Calculated properties

According to r2SCAN on r2SCAN+rVV10 geometries, the 6-cation-layer CeO2(111) slab (fluorite, Fm-3m) in vacuum (1×2 cell with bare faces: 1 Hf substituted for Ce, 102 Å² cell, dopant layer = outermost cation layer) (remark: not checked against measurements) has a solution energy (taking up monoclinic HfO2 and giving off fluorite CeO2) of 0.937 eV per Hf and a doping-induced shift of the dopant-side vacuum level relative to the far-side vacuum level of 0.03 eV.